Calculated properties

At the PBE+D3(BJ) level, WReS3Se (P3m1) shows a net magnetic moment of 0.1 μB per atom. At the revPBE level, L12 Fe3Pt (Pm-3m) shows a net magnetic moment of 2.2 μB per atom. Measurements on it find a saturation moment per atom of 2.2 μB (Cu3Au (L1_2) type, ordered, extrapolated to 0 K, magnetization). According to PBE, CoAl (R-3m) (spins ferromagnetic) has a net magnetic moment of 0.3 μB per atom. At the r²SCAN level, TiReTe4 (P-6m2, No. 187) shows a net magnetic moment of 0.1 μB per atom. At the PBEsol level, manganese monosilicide (F-43m, No. 216) shows a net magnetic moment of 1.3 μB per atom. In the lab, MnSi (P213) shows a saturation moment per atom of 0.2 μB (magnetization measurement). According to PBE, FeNi4S8 (R-3m) (remark: doubtful) has a net magnetic moment of 0.2 μB per atom. According to rev-vdW-DF2, NiVN2Br2 (P-6m2) has a net magnetic moment of 0.4 μB per atom. According to WC, CoPd (R-3m, No. 166) (+0.75% (10-10) biaxial strain) has a net magnetic moment of 1.1 μB per atom. Experiment gives unstrained CoPd (phase not stated) a saturation moment per atom of 1.16 μB. At the HSE06 level, MnSe2 (Pa-3) shows a net magnetic moment of 0.3 μB per atom. When MnSe2 (P-3m1) is measured, the saturation moment per atom is 1.3 μB (monolayer, film, approximate, MBE-grown on GaSe-seeded GaAs). According to PBEsol, RhCo3 (R-3m, No. 166) has a net magnetic moment of 1.4 μB per atom. According to RPBE, Mn2AgZn (P4/mmm) (remark: not the ground state) has a net magnetic moment of 1.8 μB per atom. At the PBE level, HfNiAu3 (Pnma, No. 62) shows a net magnetic moment of 0.0 μB per atom. According to r²SCAN, Na2Li3MnO4 (Aea2, No. 41) has a net magnetic moment of 0.4 μB per atom. According to PBEsol, copper cobalt tin sulfide (C2, No. 5) (fixed Cu2CoSnSe4 cell) has a net magnetic moment of 0.0 μB per atom. At the WC level, HFeS2 (Pnnm, No. 58) shows a net magnetic moment of 0.2 μB per atom. At the LDA level, Mg2PrCu9 (P63/mmc, No. 194) shows a net magnetic moment of 0.2 μB per atom. According to LDA, MgCo2 (P63/mmc, No. 194) (ferromagnetic configuration) (remark: doubtful) has a net magnetic moment of 0.7 μB per atom. According to PBE, triiron silicide (Pm-3m, No. 221) has a net magnetic moment of 1.6 μB per atom. As measured, Fe3Si (DO3, Fm-3m) has a saturation moment per atom of 1.2 μB (extrapolated to 0 K). According to LAK, HfTaFe4 (P63mc, No. 186) has a net magnetic moment of 1.3 μB per atom. At the r²SCAN level, NbTi2VS8 (P2/m) shows a net magnetic moment of 0.1 μB per atom. According to PBE, Ti2NbCo2Al3 (Pmm2, No. 25) (ε_[100] = -2.4%, uniaxial) has a net magnetic moment of 0.1 μB per atom. According to PBE, Mn2Hf2Ti2Si5 (Ibam) has a net magnetic moment of 0.0 μB per atom. According to PW91, Fe3CoNi8 (Pmmm, No. 47) (-3.6% (001) biaxial strain) has a net magnetic moment of 1.3 μB per atom. At the HSE06 level, ZnNi2O4 (I41/a) shows a net magnetic moment of 0.3 μB per atom. At the PBE level, Mn2NbMoO8 (Pm, No. 6) (remark: doubtful) shows a net magnetic moment of 0.6 μB per atom. According to PBEsol, ScCrH2 (Pmmm, No. 47) has a net magnetic moment of 0.5 μB per atom. According to PBE+U, BaCu3V4O12 (R-3) has a net magnetic moment of 0.1 μB per atom. At the r²SCAN level, K2VCS (P-6m2, No. 187) shows a net magnetic moment of 0.3 μB per atom. At the LDA level, nickel oxide (P4/nmm, No. 129) (fixed SnO cell) shows a net magnetic moment of 0.5 μB per atom. According to WC, NiFe2 (Fm-3m, No. 225) has a net magnetic moment of 2.1 μB per atom. According to PBEsol, CoZn5O6 (P3m1, No. 156) (+2% (0001) biaxial strain) has a net magnetic moment of 0.3 μB per atom. According to PBEsol, VSnO4 (Cmmm, No. 65) (applied [100]–[001] shear of +3.6%) has a net magnetic moment of 0.2 μB per atom.